formula & symmetry & functional & lowest optical phonon frequency at Γ (imaginary shown as negative) [cm^-1] \\
\hline
InGaPBi & Cc & r²SCAN & 43.47 \\
chalcopyrite GaAgSe2 & I-42d & HSE06 & 31.05 \\